DFT results

An O atom (bonded to 2 Ga and 1 Zn at 1.86 to 2.00 Å) in amorphous InGaZnO4 (cooled at 3 K/ps) (defect-free, quenched sample 3) was studied in r2SCAN (remark: such values missed their lab check; a learned potential made the glass), where its ¹⁷O NMR quadrupolar coupling parameter C_Q equals 3.18 MHz and its EFG tensor asymmetry equals 0.73.